Calculated properties

AM05 run on LiScAuTl in F-43m finished: ΔHf = -0.47 eV/atom
PBEsol run on GaAl2PSb2 in P3m1 finished: ΔHf = -0.15 eV/atom
WC run on Sr2LaTaO6 in C2/m (remark: doubtful: it includes the strain energy of another functional's geometry) finished: ΔHf = -3.14 eV/atom
LDA run on HgCd2STe2 in Cm finished: ΔHf = -0.37 eV/atom
WC run on AgCNSe in Pnnm (remark: doubtful: it includes the strain energy of another functional's geometry) finished: ΔHf = 0.45 eV/atom
LDA run on Pt3Si in C2/m (remark: doubtful: it includes the strain energy of another functional's geometry) finished: ΔHf = -0.54 eV/atom [experiment: Pt3Si (phase not stated): formation enthalpy = -211 kJ/mol, or -0.546 eV/atom (298 K)]
WC run on MgHgS2 in R3m finished: ΔHf = -0.81 eV/atom
AM05 run on SrCaLi in P4/nmm finished: ΔHf = 0.04 eV/atom
PBEsol run on Ca2CuAuN in P4/mmm finished: ΔHf = -0.62 eV/atom
TPSS run on TaRuFe4 in F-43m (remark: doubtful: it includes the strain energy of another functional's geometry) finished: ΔHf = -0.07 eV/atom
LDA run on TlCl in Cmcm (remark: doubtful: it includes the strain energy of another functional's geometry) finished: ΔHf = -1.02 eV/atom [experiment: TlCl (Pm-3m): formation enthalpy = -48.6 kcal/mol, or -1.05 eV/atom (298 K)]
PET-OMAD-S (machine-learned potential) run on Hg3PbS4 in P-43m finished: ΔHf = -0.20 eV/atom